Simulation summary

Calculations on HgTe (F-43m) with AM05 yield a TO phonon at Γ of 104 cm⁻¹. When it is measured, the zone-centre TO phonon is 119 cm⁻¹ (zincblende, 77 K).

Calculations on alpha-GaN with LDA (remark: the highest polar mode's) yield a TO phonon at Γ of 561 cm⁻¹. Measurements on it find a zone-centre TO phonon of 66.1 meV, or 533 cm⁻¹ (wurtzite, A1 (TO parallel)).

With LDA, we obtain for m-LaVO4 (remark: the highest polar mode's) a TO phonon at Γ of 891 cm⁻¹.

Calculations on gamma-CuBr with r2SCAN yield a TO phonon at Γ of 132 cm⁻¹. Experiment gives it a zone-centre TO phonon of 133 cm⁻¹ (zincblende, single crystal, Raman scattering).

Calculations on zincblende CdTe (F-43m) with PBEsol yield a TO phonon at Γ of 141 cm⁻¹. In experiments on it, the zone-centre TO phonon is 140 cm⁻¹ (zincblende, 300 K, FIR reflectivity and Raman).

With r2SCAN+D4, we obtain for NaI (Fm-3m) a TO phonon at Γ of 120 cm⁻¹. Measurements on it find a zone-centre TO phonon of 117 cm⁻¹ (infrared reflectivity oscillator fit).

With LAK, we obtain for rock-salt SrO (Fm-3m) a TO phonon at Γ of 228 cm⁻¹. As measured, it has a zone-centre TO phonon of 231 cm⁻¹.

With r2SCANh, we obtain for rock-salt CrN (Fm-3m) a TO phonon at Γ of 397 cm⁻¹.

Calculations on cubic SrF2 (Fm-3m) with MS2 yield a TO phonon at Γ of 224 cm⁻¹. In the lab, it shows a zone-centre TO phonon of 217 cm⁻¹ (fluorite).

Calculations on tetragonal KHF2 with r2SCAN0 (remark: the highest polar mode's) yield a TO phonon at Γ of 1352 cm⁻¹.

Calculations on InTe (Fm-3m) with HSEsol yield a TO phonon at Γ of 85.9 cm⁻¹.

Calculations on rutile-type MnF2 with HSE06 (remark: the highest polar mode's) yield a TO phonon at Γ of 343 cm⁻¹.

With rVV10, we obtain for zinc-blende AlP (F-43m) a TO phonon at Γ of 423 cm⁻¹. Experimentally, it has a zone-centre TO phonon of 440 cm⁻¹ (zincblende).

Calculations on beta-MnS (F-43m) with HSE06+D3 yield a TO phonon at Γ of 301 cm⁻¹.

With PBEsol, we obtain for Y3Al5O12 garnet (remark: the highest polar mode's) a TO phonon at Γ of 775 cm⁻¹.

With PBE0, we obtain for Na2IrO3 (C2/m) (remark: the highest polar mode's) a TO phonon at Γ of 587 cm⁻¹.

Calculations on ZrS3 (P21/m) with revPBE (remark: the highest polar mode's) yield a TO phonon at Γ of 523 cm⁻¹.

Calculations on CuFeS2 (I-42d) with HSEsol (remark: the highest polar mode's) yield a TO phonon at Γ of 370 cm⁻¹.

Calculations on chalcopyrite CuGaS2 with r2SCAN+D3 (remark: the highest polar mode's) yield a TO phonon at Γ of 369 cm⁻¹.

Calculations on cubic BaZrO3 (Pm-3m) with LAK (remark: the highest polar mode's) yield a TO phonon at Γ of 479 cm⁻¹.

Calculations on sulvanite (Cu3VS4) with revPBE+D3 (remark: the highest polar mode's) yield a TO phonon at Γ of 439 cm⁻¹.

Calculations on cubic BAs with revTPSS yield a TO phonon at Γ of 686 cm⁻¹. As measured, it has a zone-centre TO phonon of 695 cm⁻¹ (zinc blende, Raman scattering).

Calculations on Ruddlesden-Popper Sr2TiO4 (I4/mmm) with LDA (remark: the highest polar mode's) yield a TO phonon at Γ of 574 cm⁻¹.

With PBE, we obtain for rocksalt MgS a TO phonon at Γ of 223 cm⁻¹. Measurements on it find a zone-centre TO phonon of 251 cm⁻¹ (NaCl type).